Simulation summary

the gas-phase dissociative ionization e⁻ + HfEt → Hf + C2H5⁺ + 2 e⁻ by ωB97M-V//ωB97X-D3(BJ) (remark: not checked against measurements; an atom's spin-orbit lowering may be too small) → thermodynamic energy threshold E$_{thr}$ at 0 K 10.70 eV
the gas-phase dissociative ionization e⁻ + GeMe3(NHMe) → GeMe2(NHMe) + CH3⁺ + 2 e⁻ by ωB97M-V//ωB97X-D3(BJ) (remark: not checked against measurements) → thermodynamic energy threshold E$_{thr}$ at 0 K 13.05 eV
gas-phase dissociative ionization e⁻ + dmbd → CH3C(CH2)C(CH2)2 + H⁺ + 2 e⁻, parent molecule: 2,3-dimethyl-1,3-butadiene by ωB97M-V//ωB97X-D3(BJ) → thermodynamic energy threshold E$_{thr}$ at 0 K 17.28 eV
gas-phase dissociative ionization e⁻ + CoCp(CO)(N2) → Co(CO)(N2)⁺ + Cp + 2 e⁻ by B2GP-PLYP-D3(BJ)//ωB97X-D3(BJ) (remark: not checked against measurements; a ground state's spin is unsure) → thermodynamic energy threshold E$_{thr}$ at 0 K 10.63 eV
gas-phase ion-pair formation e⁻ + GeH2(tBu) → GeH2⁻ + tBu⁺ + e⁻ by PBE0-D3(BJ)//ωB97X-D3(BJ) (remark: not checked against measurements) → thermodynamic energy threshold E$_{thr}$ at 0 K 7.38 eV
dissociative (e,2e) ionization of gas-phase BCl$_{2}$(NH$_{3}$) to NH$_{3}$⁺ and neutral BCl$_{2}$ by PBE0-D3(BJ)//ωB97X-D3(BJ) (remark: not checked against measurements) → thermodynamic energy threshold E$_{thr}$ at 0 K 11.19 eV
electron-induced dipolar dissociation of gaseous SiCl$_{3}$Br into Br⁻ and SiCl$_{3}$⁺ by CCSD(T)//ωB97X-D3(BJ) (remark: not checked against measurements) → thermodynamic energy threshold E$_{thr}$ at 0 K 8.48 eV
the gas-phase dissociative ionization e⁻ + Ru(CO)3(N2) → Ru(CO)3 + N2⁺ + 2 e⁻ by r²SCAN-D4//ωB97X-D3(BJ) (remark: not checked against measurements) → thermodynamic energy threshold E$_{thr}$ at 0 K 16.56 eV
gas-phase ion-pair formation e⁻ + Hf(SiH3)(OMe)3 → Hf(OMe)3⁺ + SiH3⁻ + e⁻ by B2GP-PLYP-D3(BJ)//ωB97X-D3(BJ) (remark: not checked against measurements) → thermodynamic energy threshold E$_{thr}$ at 0 K 7.61 eV
gas-phase dissociative ionization e⁻ + Se(OEt) → Se⁺ + OEt + 2 e⁻ by PBE0-D3(BJ)//ωB97X-D3(BJ) (remark: not checked against measurements; a structure keeps a stray imaginary mode) → thermodynamic energy threshold E$_{thr}$ at 0 K 12.04 eV
gas-phase dissociative electron attachment e⁻ + MgMeCl → MgMe⁻ + Cl by PBE0-D3(BJ)//ωB97X-D3(BJ) (remark: not checked against measurements) → thermodynamic energy threshold E$_{thr}$ at 0 K 3.95 eV
dissociative (e,2e) ionization of gas-phase Co(CO)$_{3}$(NO) to CO⁺ and neutral Co(CO)$_{2}$(NO) by ωB97M-V//ωB97X-D3(BJ) (remark: not checked against measurements; spin-contaminated) → thermodynamic energy threshold E$_{thr}$ at 0 K 15.42 eV